Computed values

According to PBE0-D3(BJ)/SMD//B3LYP-D4, the aqueous oxidation of the In-P bond of In(OH)2(H2O)-PH2 (a cluster model of InP) by H2O2 (1 further explicit water, etchant at 1 mol/L, multistep oxidation) (remark: this method missed its lab check; the change with temperature is unreliable; the metal has fewer neighbors than in many solids, so may react far more easily than its film; the metal may hold too few waters; ωB97M-V's barriers on metals are below measured ones) has a log10 k (Eyring, per bond, k in s⁻¹, 80 °C, 1 M etchant) of -3.1.
At the DFT (PBEsol) level, the band of the antisymmetric Si-Cl stretch of Cl bonded to Si (mixed with the skeletal bend at Si bonded to three Cl and O; 3 modes per cell) at the reacting site after the step Hf-O-H* + SiCl4 → Hf-O-SiCl3* + HCl (earlier: HfCl4 binds at O-H and loses Cl as HCl, then H2O replaces the grafted group's Cl with OH, releasing HCl (three times)) on alpha-cristobalite SiO2 (101) surface carrying 4.9 × 10¹⁴ single silanols/cm² (in-plane cell area of 1.6 nm²) (remark: such values missed their lab check in r2SCAN+rVV10; another conformer than in r2SCAN+rVV10; the product may have lower forms) shows an intensity-weighted mean harmonic frequency of 612 1/cm.
At the RPBE ΔSCF on r²SCAN+rVV10 geometries level, a C atom (bonded to H and 2 C, and to Ru of the surface; C-C 1.44 to 1.46 Å, C-surface Ru 2.24 Å) of intact adsorbed Ru(acac)3 on bare Ru(0001) (coverage 0.63 per nm²) (remark: not checked against measurements; partly dissociated, with a bond stretched by over 18%) shows a XPS chemical shift of C 1s vs. C bonded to 4 H in CH4(g) (adsorbate-free surface work function added) of -1.71 eV.
At the ωB97X-D3(BJ) level, the post-reactive complex in the gas-phase reaction of Rh(CH2CHCH2)(CO)2 with CH3CH2OH to give Rh(CH3CH2O)(CO)2 and CH3CHCH2 (2S+1 = 1) shows a rhodium–carbon distance for the bond that the reaction cleaves of 2.29 Å, a Mayer bond order of the Rh–C bond broken in the reaction of 0.81, a hydrogen–oxygen distance for the bond that the reaction cleaves of 4.27 Å, a Mayer bond order of the H–O bond broken in the reaction of 0.00, a rhodium–oxygen distance for the bond that the reaction forms of 1.96 Å and a MBO(Rh–O) for the bond formed during the reaction of 0.59.
At the r²SCAN-D4//rev-vdW-DF2 level, the sublimation Mg2(C8H11N2)2(tBu)2(s) → Mg2(C8H11N2)2(tBu)2(g) (C8H11N2 has SMILES CC(C)N=Cc1ccc[n-]1) (crystalline molecular solid, P-1 symmetry, primitive-cell Z = 1) (remark: the same calculation in rev-vdW-DF2 missed its lab check on differences between like compounds) shows a ΔE_sub (static, no vibrations) of 152.7 kJ mol⁻¹, a molar sublimation enthalpy Δ_subH_m(298 K) of 148.2 kJ mol⁻¹ and a D4 contribution to ΔE_sub (static) of 94.3 kJ mol⁻¹.
At the transition-state theory on r²SCAN+rVV10 level, a single W adatom on the Cu_0.75Al_0.25 top layer of Cu(100) (remark: not checked against measurements; the adatom is metastable, as it's lower once it enters or rearranges the surface; probably depends on the cell's size; functionals disagree on its spin; the added element's arrangement is assumed; the prefactor is assumed, and may be tenfold off) shows a per-path rate constant for adatom exchange with a surface atom at 25 °C of 8.5e+06 s⁻¹.
According to r²SCAN+rVV10 on r²SCAN geometries, an interstitial Co atom in organosilicate glass (SiCOH) with 25% CH2 bridges (average of the lowest-energy sites of the cells) (remark: not checked against measurements; the glass is a bond-switching model) has a (2+/+) charge transition level above the VBM of 0.71 eV, a (+/0) charge transition level above the VBM of 2.85 eV and a (0/-) charge transition level above the VBM of 3.93 eV.
At the r²SCAN+rVV10 level, (0001)-oriented wurtzite Al0.67Sc0.33N between shorted (111)-oriented platinum electrodes (t = 8 cation planes, chain-ordered alloy with zigzag chains of the less abundant cation, fcc Pt lattice-matched to the film by strain, abrupt single-domain model, top interface with a complete Ga layer in place of the film's outermost cations, P away from the top interface) (remark: not checked against measurements) shows an out-of-plane polarization change ΔPz from the layered hexagonal phase to the film-center structure at zero field of 109.6 μC/cm2, an electric displacement at the centre of the film of 111.3 μC/cm2, a perpendicular strain ε⊥ at the centre of the film, measured from bulk with the same in-plane lattice of 0.4 % and a mean out-of-plane polar cation–anion displacement δz in the bulk crystal of 0.50 Å.